DFT results

1. Ca4PtSn3 [Pmm2]: r²SCAN average volume of calcium atoms by Bader partitioning 15.9 Å³, average volume of platinum atoms by Bader partitioning 40.4 Å³, average volume of tin atoms by Bader partitioning 42.3 Å³
2. orthorhombic Co-Rh-Ir compound Co2Rh3Ir3 [#71]: r²SCAN magnetization 0.52 T, spin polarization at the Fermi level -18 %
3. hexagonal KSc(SeO3)2 [#186]: r²SCAN mean atomic volume 16 Å³ per atom
4. tetragonal Zn3Sb2 (zinc antimonide) [#113]: r²SCAN density of states at the Fermi level with spin-orbit coupling 0.06 per eV per atom